First-principles data

At the MACE-MPA-0 (machine-learned potential) level, Mn5Ni [P-62m, #189] (remark: without LO-TO splitting) shows a top zone-centre optical mode of 223 cm^-1.